Calculated properties

Crystal  Space group  System  Functional  Remark  Result
intermetallic Y<sub>2</sub>Pd<sub>4</sub>Sn  R-3m  (10-11)-oriented surface, 7.7-Å-thick slab  r²SCAN  -  mean nearest-neighbor separation 2.697 Å; slab thickness between the outermost nuclei 6.042 Å; shortest interatomic distance 2.617 Å
WV2IrO8  Imm2  (100) surface, 9.8 Å film  PBEsol  -  WF 5.18 eV
As<sub>3</sub>Ga<sub>4</sub>In<sub>2</sub>P<sub>3</sub>  P1  Mg<sub>In</sub> (next to 2 As and 2 P), on 1 of 4 sublattice sites  r²SCAN  doubtful  ΔE<sub>sub</sub> -0.06 eV
tin lead oxide Sn<sub>5</sub>PbO<sub>8</sub>  P-1  -  mBJ  -  electron band mass 1.05 mₑ
manganese cobalt boride MnCoB<sub>2</sub>  Pmc2<sub>1</sub>  (010)-oriented surface, 4.0-Å-thick slab  r²SCAN  -  WF 4.54 eV
IrRh5Pt4  P4/mmm  -  BEEF-vdW  -  c<sub>33</sub> 344.6 GPa; c<sub>44</sub> 133.9 GPa; Poisson's ratio ν<sub>H</sub> in the Hill approximation 0.296
lead cadmium telluride PbCd<sub>4</sub>Te<sub>5</sub>  Imm2  (100)-oriented surface, 9.2-Å-thick slab  HSE06  -  calculated energy gap 1.94 eV
YNiP2  I-4m2  Te substituting for P, 1 in 18  PBEsol  -  D(E) averaged from about 0.4 eV below to about 0.4 eV above E<sub>F</sub> 0.308 states/eV per atom